DFT results

Within HSE06, Ir substituting for Si in epsilon-FeSi in P213 (25% Ir) (remark: doubtful: the moment doesn't fit the electron count, so bands are partly filled on this k-mesh) is found to have a calculated highest occupied to lowest unoccupied eigenvalue gap of 0.000 eV, a total spin moment m_s of the cell of 10.26 Bohr magnetons and a maximum spin magnetic moment on a single atom of 2.687 Bohr magnetons.

Within LDA, monoclinic Ag2CdSiSe3Te in Cm is found to have a calculated highest occupied to lowest unoccupied eigenvalue gap of 0.052 eV.

Within mBEEF, tellurium-site arsenic in orthorhombic SrLaAgSTe2 in Cmcm (site fraction 1/12) is found to have a calculated highest occupied to lowest unoccupied eigenvalue gap of 0.000 eV.

Within LDA, tetragonal CuGa2AsSe2 in I-4m2 is found to have a calculated highest occupied to lowest unoccupied eigenvalue gap of 0.000 eV.

Within LDA, antimony-site tellurium (site 4 of 4) in monoclinic HgGa4Sb4Se in Cm (site fraction 1/12) is found to have a calculated highest occupied to lowest unoccupied eigenvalue gap of 0.000 eV.

Lithium-site zinc in hexagonal LiBa2CuP2 in P-6m2 (site fraction 1/4) was studied in HSE06 (remark: doubtful: a missing or small moment may come from starting with too little spin, or none), where its calculated highest occupied to lowest unoccupied eigenvalue gap equals 0.000 eV, its total spin moment m_s of the cell equals 0.000 Bohr magnetons and its maximum spin magnetic moment on a single atom equals 0.000 Bohr magnetons.

Tin-site bismuth in orthorhombic ordered Sn0.5Ge0.5N in Ima2 (site fraction 1/8) was studied in HSE06, where its calculated highest occupied to lowest unoccupied eigenvalue gap equals 0.000 eV.

A neutral phosphorus vacancy defect (next to 4 In) in trigonal In2AlPSb2 in P3m1 (cell size N_atoms = 48) was studied in r2SCAN, where its calculated highest occupied to lowest unoccupied eigenvalue gap equals 0.000 eV.

Bromine-site selenium in tetragonal Rb2CdCl2Br2 in I4/mmm (site fraction 1/10) was studied in HSE06, where its calculated highest occupied to lowest unoccupied eigenvalue gap equals 1.621 eV, its total spin moment m_s of the cell equals 1 Bohr magnetons and its maximum spin magnetic moment on a single atom equals 0.534 Bohr magnetons.

Within LDA, sulfur-site chlorine (next to 5 Pb and 1 Sn) in monoclinic Pb4SnS5 in C2/m (site fraction 1/15) is found to have a calculated highest occupied to lowest unoccupied eigenvalue gap of 0.000 eV.

A neutral gallium vacancy defect (site 5 of 8) in monoclinic ordered GaP0.125As0.5Sb0.375 in Cm (cell size N_atoms = 32) was studied in HSE06, where its calculated highest occupied to lowest unoccupied eigenvalue gap equals 0.000 eV.

Within r2SCAN+rVV10, platinum-site rhodium (site 1 of 2) in monoclinic TiSnPt2S8 in P2/m (site fraction 1/4) is found to have a calculated highest occupied to lowest unoccupied eigenvalue gap of 0.000 eV.

Within rVV10, the neutral hydrogen interstitial in trigonal Zr2TiVS8 in P-3m1 (cell size N_atoms = 36) (remark: doubtful: the moment doesn't fit the electron count, so bands are partly filled on this k-mesh) is found to have a calculated highest occupied to lowest unoccupied eigenvalue gap of 0.000 eV.

Bromine-site tellurium in rhombohedral KIBr2 in R-3m (site fraction 1/14) was studied in HLE16 (remark: doubtful: the run may have ended in a false, metastable or unconverged electronic or spin state), where its calculated highest occupied to lowest unoccupied eigenvalue gap equals 0.000 eV.

Within HSE06+D3(BJ), bismuth-site chromium (6-fold site) in laitakarite (Bi4Se3) (site fraction 1/16) (remark: doubtful: the moment doesn't fit the electron count, so bands are partly filled on this k-mesh) is found to have a calculated highest occupied to lowest unoccupied eigenvalue gap of 0.000 eV, a total spin moment m_s of the cell of 4 Bohr magnetons and a maximum spin magnetic moment on a single atom of 3.500 Bohr magnetons.

A neutral iodine vacancy defect in orthorhombic TiClI2 in Cmcm (cell size N_atoms = 32) was studied in r2SCAN+D3(BJ), where its calculated highest occupied to lowest unoccupied eigenvalue gap equals 0.000 eV.

Within SG4, arsenic-site tellurium (next to 3 Al and 1 In) in monoclinic ordered In0.625Al0.375As0.25Sb0.75 in Pm (site fraction 1/4) is found to have a calculated highest occupied to lowest unoccupied eigenvalue gap of 0.000 eV.

rhombohedral ordered CoGe0.375Si0.625 in R3 was studied in HSE06, where its calculated highest occupied to lowest unoccupied eigenvalue gap equals 0.000 eV.

triclinic Bi5SbSe2Te7 in P1 was studied in LDA, where its calculated highest occupied to lowest unoccupied eigenvalue gap equals 0.148 eV.

A neutral germanium interstitial in trigonal BaGaGeH in P3m1 (cell size N_atoms = 36) was studied in LDA, where its calculated highest occupied to lowest unoccupied eigenvalue gap equals 0.000 eV.

Arsenic-site germanium in monoclinic strontium arsenide (Sr3As2) in C2/m (site fraction 1/14) was studied in LDA (remark: doubtful: the moment doesn't fit the electron count, so bands are partly filled on this k-mesh), where its calculated highest occupied to lowest unoccupied eigenvalue gap equals 0.000 eV.

V substituting for Ge in GeO2 in I4/m (8.33% V) was studied in HSE06, where its calculated highest occupied to lowest unoccupied eigenvalue gap equals 3.216 eV, its total spin moment m_s of the cell equals 1 Bohr magnetons and its maximum spin magnetic moment on a single atom equals 0.847 Bohr magnetons.

Neutral tellurium on the chromium site in tetragonal SnCr2Te4 in I4_1/amd (cell size N_atoms = 28) was studied in PBEsol (remark: doubtful: the moment doesn't fit the electron count, so bands are partly filled on this k-mesh), where its calculated highest occupied to lowest unoccupied eigenvalue gap equals 0.000 eV.

Within HSE06+D3(BJ), gallium-site lead (site 2 of 3) in monoclinic In3Ga3SeTe5 in Cm (site fraction 1/9) is found to have a calculated highest occupied to lowest unoccupied eigenvalue gap of 0.000 eV.

Within PBEsol, a neutral arsenic vacancy defect (site 3 of 3) in monoclinic In5Ga2P4As3 in Cm (cell size N_atoms = 42) (remark: doubtful: the moment doesn't fit the electron count, so bands are partly filled on this k-mesh) is found to have a calculated highest occupied to lowest unoccupied eigenvalue gap of 0.000 eV.

Within SG4, Sn3Ge4SeTe6 in R3m is found to have a calculated highest occupied to lowest unoccupied eigenvalue gap of 0.188 eV.

Within HSE06, molybdenum-site lutetium in rocksaline MgMoN2 (site fraction 1/8) is found to have a calculated highest occupied to lowest unoccupied eigenvalue gap of 0.000 eV.

Manganese-site iron in monoclinic RaMn2O3 in C2/m (site fraction 1/12) was studied in r2SCAN0, where its calculated highest occupied to lowest unoccupied eigenvalue gap equals 3.177 eV, its total spin moment m_s of the cell equals 1 Bohr magnetons and its maximum spin magnetic moment on a single atom equals 4.318 Bohr magnetons.

Within LDA, tetragonal ordered In0.75Al0.25As in I-42m is found to have a calculated highest occupied to lowest unoccupied eigenvalue gap of 0.168 eV.

Within vdW-DF-cx, scandium-site magnesium (11-fold site) in trigonal Sc6WSb2 in P31m (site fraction 1/18) is found to have a calculated highest occupied to lowest unoccupied eigenvalue gap of 0.000 eV.

Zinc-site iron in ilmenite-type zinc metasilicate (site fraction 1/8) was studied in HSE06, where its calculated highest occupied to lowest unoccupied eigenvalue gap equals 3.670 eV, its total spin moment m_s of the cell equals 4 Bohr magnetons and its maximum spin magnetic moment on a single atom equals 3.671 Bohr magnetons.

Neutral lead on the tellurium site in rhombohedral Pb3CdSe3Te in R3m (cell size N_atoms = 32) was studied in r2SCAN, where its calculated highest occupied to lowest unoccupied eigenvalue gap equals 0.000 eV.